Calculated properties

compound, symmetry, system, method, remark, result
In₃GaAs₂Sb₂, R3m, -1% uniaxial strain along [11-20], vdW-DF-cx, -, strain energy 0.526 meV atom⁻¹; uniaxial stress (tension positive) -0.607 GPa
HfMnZn, Ama2, -, PET-OMat-S (machine-learned potential), -, softest optical mode frequency at q = 0 (negative if unstable) 60.06 cm⁻¹
HfTiN₂O, Cm, -, PBEsol, doubtful, conduction-band effective mass 1.49 m_e
zinc silicon nitride, P3m1, -, PBEsol, -, conduction-band effective mass 0.26 m_e
Fe₂PBr, P4mm, no spin, r²SCAN, -, average DOS within approximately ±0.4 eV of the Fermi level 0.799 states/eV per atom
RbLuO₂, R3̄m, -, PBE, without LO-TO splitting, top zone-centre optical mode 470 cm⁻¹
Hf₄S₂Se₃Te₃, P3m1, -, r²SCAN, doubtful: the gap is so narrow that the bands may be crossed or inverted, calculated band gap 0.06 eV
GeSi₃O₈, C2, +0.8% uniaxial strain along [010], r²SCAN, -, mh* (harmonic average over directions) 2.413 m_e; strain energy 0.010 meV atom⁻¹; uniaxial stress (tension positive) 0.413 GPa